Simulation summary

amorphous InGaZnO4 generated with a cooling rate of 270 K/ps, H atom (neighbours In at 1.85 Å (which has 4 O), Ga at 1.93 Å (4 O); nearest O at 2.53 and 2.58 Å) at an O vacancy holding one H (charge -1; as H on metal; the missing O was bonded to 2 In and 1 Ga; nearest metals Ga at 1.6 Å, In at 2.1 Å, In at 2.7 Å, Ga at 3.5 Å and Ga at 3.6 Å) / DFT-r2SCAN (remark: such values missed their lab check, which had only other elements; a learned potential made the glass; it may ionize in a larger cell; metals trap two of the electrons, and in HSE06 such forms are almost never as stable as charge +1) / ²H QCC (C_Q): 0.050 MHz / quadrupolar asymmetry parameter ηQ: 0.27